Computed values

- amorphous InGaZnO4, O atom (bonded to 3 Ga; 2.70 Å from the defect) at interstitial H (charge -1; as a hydroxyl; nearest metals Zn at 2.2 Å, Ga at 2.2 Å, Ga at 2.6 Å, Zn at 2.8 Å and In at 3.1 Å): HSE06 on r²SCAN geometries (remark: such values missed their lab check; a learned potential made the glass; metals trap two of the electrons, and in HSE06 such forms are almost never as stable as charge +1; includes a lasting rearrangement of the glass) quadrupole coupling C_Q of ¹⁷O 5.68 MHz